amorphous HfF$_{4}$, reaction Hf(NMe2)2* + 2 F* → Hf vacancy + HfF2(NMe2)2(g) at a top Hf atom (originally bonded to 6 F), 1.39 nm² cell by HSE06-D3(BJ)//r2SCAN+rVV10 (remark: not checked against measurements; one site of one small amorphous model) → desorption energy (E$_{des}$) of the etch product 3.04 eV
a-In–Ga–Zn–O with cation ratio In:Ga:Zn = 1:1:2, Ga atom (bonded to 4 O at 1.82 to 1.89 Å), defect-free, quenched sample 5 by r²SCAN (remark: such values missed their lab check; a learned potential made the glass) → gallium-71 quadrupolar coupling C_Q 17.0 MHz, EFG asymmetry parameter η 0.38
amorphous InGaZnO$_{4}$, In atom (bonded to 5 O; 3.42 Å from the defect) at an O vacancy holding one H (charge -1; as H on metal; the missing O was bonded to 1 In, 1 Ga and 1 Zn; nearest metals In at 1.9 Å, Ga at 2.1 Å, Zn at 2.1 Å, Ga at 2.8 Å and Ga at 3.2 Å) by LAK on r2SCAN geometries (remark: such values missed their lab check, which had only other elements; a learned potential made the glass; it may ionize in a larger cell; metals trap two of the electrons, and in HSE06 such forms are almost never as stable as charge +1; the sign means little, as η is near 1) → nuclear quadrupole interaction constant C_Q(¹¹⁵In) 114 MHz
the gas-phase reaction SiF4(NMe3) → SiF4 + NMe3 by a collision-limit estimate on PBE0-D3(BJ) (remark: not checked against measurements; at the collision or kT/h limit) → maximum possible log10 k∞ at 200 °C, k∞ in s⁻¹ 13.0
interstitial H in amorphous In-Ga-Zn-O with an In:Ga:Zn atomic ratio of 2:3:1, charge +1, as a hydroxyl whose O is bonded to Zn at 2.08 Å, In at 2.23 Å, In at 2.28 Å, with the next O 2.18 Å from H by r²SCAN (remark: a learned potential made the glass; this method's wavenumbers just missed their lab check) → ν_O-H (harmonic) 3626 cm-1, O–H bond length 0.973 Å, Bader charge of the hydrogen atom 0.61 e
the aqueous cleavage of the Sn-O bond of Sn(CH3)(OH)2-OSn(OH)2CH3 (a cluster model of a tin-oxo resist) by HF with H3O⁺, 3 further explicit waters, etchant at 1 mol/L, its parts already together, a path on which the metal first binds the new group by PBE0-D3(BJ)/SMD//B3LYP-D4 (remark: this method missed its lab check; the metal has fewer neighbors than in many solids, so may react far more easily than its film; the metal may hold too few waters; ωB97M-V's barriers on metals are below measured ones; forms with a further bridge, which can be much lower, were left out) → ΔG‡ at 25 °C (maximum rise in G from the reactants or any prior minimum) 39.0 kJ/mol, base-10 logarithm of the per-bond Eyring rate in s⁻¹ at 25 °C and a pre-associated etchant concentration of 1 mol L⁻¹ 6.0
TiO$_{2}$:Nd (rutile, 2 Nd_Ti + 1 V_O in 8 f.u.), lowest arrangement found, stress-free, space group P1, the ideal rutile cell's axes a ≤ b by LDA (remark: not checked against measurements; the rutile cell is partly reconstructed) → lattice parameter a 5.004 Å, lattice parameter b 5.023 Å, lattice parameter c 3.008 Å, cell volume per formula unit 36.80 Å3, max(abs(α − 90°), abs(β − 90°), abs(γ − 90°)) 12.5 degrees
gas-phase dissociation Si(NH2)(OMe)3⁺ → Si(OMe)3 + NH2⁺ by ωB97M-V//ωB97X-D3(BJ) (remark: not checked against measurements) → dissociation energy (T = 0 K) 7.11 eV